Simulation summary

Formula, System, Functional, Remark, Result
"O_i defect in amorphous In-Zn oxide, cation ratio In:Zn = 1:2", "at a site where it rests at charge 0 as a peroxide ion, with O bonded to Zn at 2.04 Å, Zn at 2.05 Å, Zn at 2.11 Å, and O bonded to Zn at 2.01 Å, Zn at 2.02 Å", HSE06, "a learned potential made the glass; not checked against measurements, and a related check on crystals missed; a single hole may be bound too weakly; one site in one model", effective U parameter (correlation energy) -0.79 eV
SiO2 on Si(001) under 1.5% biaxial compression, "Si dangling bond (backed by three Si, a centre of the Pb family) near the interface, 0.9 Å into the Si from interface 1", TASK, one site in one model; the same calculation in HSE06 failed its lab check, effective U for charge state 0 0.80 eV